* H diffusion along the Σ13 (510)[001] symmetric tilt grain boundary in bcc Mo: RPBE (remark: the same calculation in r2SCAN missed its lab check) migration barrier of the interstitial H (along [001]) 0.32 eV, migration barrier of the interstitial H (along [1-50]) 1.13 eV
* α-cristobalite SiO2(101) surface with 4.9 single silanol groups per nm², band of the bend of OH bonded to Si (mixed with the Si-O stretch of OH bonded to Si; motion of the slab's own bonds; 2 modes per cell) at the reacting site after the step O-Mo(NMe2)3* → O-MoH(NMe2)2* + MeN=CH2 (earlier: Mo(NMe2)4 binds at O-H and loses NMe2 as HNMe2), cell covering 1.6 square nanometres: PBEsol (remark: not checked against measurements; the product may have lower forms; rough, from few k-points) infrared intensity (per cell, summed over both in-plane directions) 76 km/mol
* reaction Rh(hfac)(CO)2* + O* → Rh(CO)2* + CF3C(O)2CHC(CF3)O* on Rh(211) precovered with 5.6 O per nm², 1.78 nm² cell, hfac: hexafluoroacetylacetonate: harmonic transition-state theory on r2SCAN+rVV10//rev-vdW-DF2 (remark: the same calculation in rev-vdW-DF2 missed its lab check on clean surfaces' barriers; the layer rearranges into a higher form than its reference, and a lower one may exist; the barrier may be too low, as DFT didn't follow the whole path; DFT didn't follow the whole path; the slab's lower magnetic state isn't used; may be too fast, as any rise to the separated fragments isn't counted) log10 of the forward rate constant in s⁻¹ (200 °C, per site at unit coverages) 0.7, log10 of the forward rate constant in s⁻¹ (300 °C, per site at unit coverages) 2.7, log10 of the forward rate constant in s⁻¹ (400 °C, per site at unit coverages) 4.1
* wurtzite GaN (space group P63mc), As on N's site next to Sc on Ga's site, charge +2, spin 1, about Cs symmetry, nucleus: Ga with 3 N at 1.89 to 1.91 Å and 1 As at 2.41 Å, 2.41 Å from the atom with the most spin, mean of 2 alike: DD-PBE0 on HSE06 geometries (remark: the isotropic part lacks core polarization) isotropic ⁶⁹Ga hyperfine coupling a -72.2 MHz, axial ⁶⁹Ga hyperfine coupling b (A∥ = a + 2b) 14.2 MHz
* amorphous oxide with a metal composition of In:Ga:Zn = 3:1:1, In atom (bonded to 5 O; 3.89 Å from the defect) at an O vacancy (charge +2; the missing O was bonded to 2 In and 1 Ga; nearest metals Ga at 1.8 Å, In at 2.0 Å, In at 2.5 Å, In at 3.4 Å and Zn at 3.5 Å): r2SCAN (remark: such values missed their lab check, which had only other elements; a learned potential made the glass; includes a lasting rearrangement of the glass) quadrupole coupling C_Q of ¹¹⁵In 198 MHz, field-gradient asymmetry η 0.87
* amorphous Ga-Zn oxide (Ga:Zn = 1:2), interstitial H (charge 0; as H on metal; nearest metals Zn at 1.7 Å, Zn at 1.8 Å, Zn at 1.9 Å, Zn at 2.8 Å and Zn at 3.5 Å): HSE06 (remark: not checked against measurements; a learned potential made the glass; the structure isn't a minimum in HSE06) energy relative to the mean of the two neighbouring charge states (positive if this form is never stable, counting only the hydride at -1) 1.97 eV
* bare RuAl(110), ordered monolayer of the carboxylic acid C5H10O2 (R-COOH → RCOO* + ½ H2, R = butyl), 3.19 molecules per nm², 2 per cell: rev-vdW-DF2 (remark: this kind of calculation missed its lab check; r2SCAN+rVV10's magnetism here may be an artefact; such tilts were far too large) mean tilt of the tails from the surface normal 76 degrees
* wet-etch step in which H3PO4 in water breaks the Si-O bond of the SiO2 cluster model Si(OH)F2-OSiH3, associative attack at 1 molar etchant, with 2 more water molecules included explicitly: PBE0-D3(BJ)/SMD//B3LYP-D4 (remark: this method missed its lab check) Gibbs energy of the reactant complex relative to the separated reactants (25 °C) 3.6 kJ/mol, Gibbs energy of the first transition state relative to the separated reactants (Si-O forms, 25 °C) 24.9 kJ/mol, Gibbs energy of the first intermediate relative to the separated reactants (adduct, 25 °C) 13.1 kJ/mol, Gibbs energy of the second intermediate relative to the separated reactants (adduct, 25 °C) 45.9 kJ/mol, Gibbs energy of the product complex relative to the separated reactants (25 °C) 25.4 kJ/mol
* oxygen-vacancy–fluorine complex near the interface of an amorphous ZrO2 film on amorphous Al2O3, distance from interface 1 into the amorphous Al2O3: 5.2 Å: HSE06 (remark: one site in one model; a nearby site is lower; a lower state of another sort isn't counted; a lower structure may be missing; not checked against measurements) binding energy (positive if bound) relative to interstitial F 5.5 Å into the amorphous Al2O3 (Fermi level at the VBM of amorphous ZrO2) 5.50 eV, binding energy (positive if bound) relative to interstitial F 5.5 Å into the amorphous Al2O3 (Fermi level at mid-gap of amorphous ZrO2) 3.87 eV
* adsorbate-free W(110), C atom (bonded to 3 H and N; one of 6 alike) of intact adsorbed ZrCp(NMe2)3, adsorbate coverage of 0.88 per nm²: RPBE ΔSCF on r2SCAN+rVV10 geometries (remark: not checked against measurements; partly dissociated, with a bond stretched by over 18%) core-level C 1s binding-energy shift (relative to C bonded to 3 H and N in gaseous ZrCp(NMe2)3, after adding the adsorbate-free surface's work function) -0.53 eV
* gaseous trimethylaluminium (AlMe3), Al atom (bonded to 3 C), isolated-molecule calculation: all-electron r2SCAN ΔSCF on r2SCAN+rVV10 geometries (remark: its lab check passed, but lacked some of these elements) core-level Al 2p3/2 binding-energy shift (relative to Al bonded to 3 Cl in gaseous AlCl3) -3.19 eV
* α-germanium, interstitial O paired with substitutional N, in the 0 charge state with spin 1/2, roughly C1 point symmetry, at the measured lattice: DD-PBE0 on HSE06 geometries net spin on all the Ge atoms 0.90 electrons, net spin on all the N atoms 0.09 electrons, net spin on all the O atoms 0.01 electrons
* reaction Ni(CH2CHCH2)Cp(g) + AlI3(g) → NiAl(s) + CpH(g) + 1/2 CH2CHCHCH2(g) + 1/2 C2H2(g) + 3/2 I2(g): RPBE//rev-vdW-DF2 (remark: this method missed its lab check, putting depositions too far uphill) electronic reaction energy 2.19 eV, reaction free energy with each gas at 1 bar (200 °C) 1.14 eV, reaction free energy with each gas at 1 bar (300 °C) 0.94 eV, reaction free energy with each gas at 1 bar (400 °C) 0.74 eV
* SiCl2SiCl3 adsorbed on Si/Ti-terminated C54-TiSi2(131) (axes a < b < c): rev-vdW-DF2 (remark: this method missed its lab check; some starts fell apart, so it may be short-lived) formation energy (against HCl(g), SiH4(g) and H2(g)) -6.53 eV
* HfZrO4 (space group Cmmm), interstitial K, with the pure elements as reservoirs: rev-vdW-DF2 with HSE06 band edges (remark: a lower state may be missing; not checked against measurements) formation energy with Fermi level in mid gap 3.23 eV, most stable charge with Fermi level in mid gap 1 e
* SiH3N(CH3)2* dissociation to SiH2N(CH3)2* and H* on the Ni/Si-terminated NiSi(111) surface at a preadsorbed PF3 coverage of 2.6 nm⁻², 1.16 nm² of surface per periodic cell: optB88-vdW//rev-vdW-DF2 (remark: the same calculation in rev-vdW-DF2 missed its lab check on clean surfaces' barriers; the saddle has no imaginary mode on a rigid slab; the layer rearranges into a higher form than its reference, and a lower one may exist) energy of the transition state relative to the gas-phase reactant -0.73 eV